Calculated properties

C18H10I2N2 [P21/c]
functional: HSE06+D3
mean distance from the I site to its first shell of neighbours: 2.087 Å